Calculated properties

1. polar Pca2₁ phase of HfO2 with 6.25 cat.% Y and 3.12 cat.% W, no applied stress, one SQS realization with cell contents Hf29Y2WO64: HSE06 (remark: not checked against measurements) isotropic aggregate bulk modulus, (KV + KR)/2 205 GPa, isotropic aggregate shear modulus, (GV + GR)/2 112 GPa
2. polar orthorhombic (Pca21) HfO2 with Ba on 3.12% of the cation sites and Mo on 3.12% of the cation sites, stress-free, one quasi-random Hf30BaMoO64 cell: HSE06 (remark: not checked against measurements; uncertain, as one strain is very soft) isotropic aggregate bulk modulus, (KV + KR)/2 109 GPa, isotropic aggregate shear modulus, (GV + GR)/2 88 GPa
3. baddeleyite-type HfO2 (P21/c) containing compensating V_O on 3.12% of the O sublattice and 12.5% La (cation basis) that fills in turn neighboring cation planes whose normal is the polar phase's b axis, unstrained Hf28La4O62 supercell: r2SCAN+rVV10 (remark: not checked against measurements) isotropic aggregate bulk modulus, (KV + KR)/2 187 GPa, isotropic aggregate shear modulus, (GV + GR)/2 85 GPa
4. polar Pca2₁ phase of HfO2 with 6.25 cat.% Ba and 12.5 cat.% Ta, no applied stress, one SQS realization with cell contents Hf26Ta4Ba2O64: r2SCAN+rVV10 (remark: not checked against measurements) isotropic aggregate bulk modulus, (KV + KR)/2 195 GPa, isotropic aggregate shear modulus, (GV + GR)/2 103 GPa